{"compound": "gaseous GeCl3I⁺", "system": "doublet, cation of: trichloroiodogermane", "method": "ωB97X-D3(BJ)", "largest Cl-Ge-I angle [degrees]": 106}